r²SCAN+U run on CrNbO4 (I41md) finished: formation energy from the elements = -2.75 eV per atom
r2SCAN run on V4Mn3Co (Im-3m, cubic) finished: formation energy from the elements = -0.16 eV per atom
r2SCAN run on SrSiN2 (P21/c, monoclinic) finished: formation energy from the elements = -1.39 eV per atom
r2SCAN run on Ca2Bi2O7 (Fd-3m) finished: formation energy from the elements = -1.84 eV per atom
r2SCAN run on LaIr2Ga2 (P4/nmm, tetragonal) finished: formation energy from the elements = -0.82 eV per atom
HSE06 run on Ga2ZrSe2S2 (P3m1, trigonal) finished: formation energy from the elements = -1.15 eV per atom
r2SCAN run on YNi4Ru (Cmmm, orthorhombic) finished: formation energy from the elements = -0.21 eV per atom
r2SCAN run on Mn3Al2Te6 (P-31c, trigonal) finished: formation energy from the elements = -0.43 eV per atom